Computed values

We ran DD-PBE0 on HSE06 geometries on a manganese substitutional on hafnium in monoclinic HfO$_{2}$ (charge -1, spin 2, about C1 symmetry) and found that its spin population summed over all Hf atoms is 0.03 electrons, its spin population summed over all Mn atoms is 3.83 electrons and its spin population summed over all O atoms is 0.13 electrons.